Calculated properties

LiLuTe2 (space group R-3m); mBEEF; hole mass (harmonic mean over directions) 0.395 m_e